Calculated properties

We ran r2SCAN on W2C (P-31m) and found that its sum of the 0 K compliance matrix elements S11 and S12 is 2.14 1/TPa, its elastic compliance S13 at 0 K is -1.12 1/TPa and its elastic compliance S33 at 0 K is 3.06 1/TPa.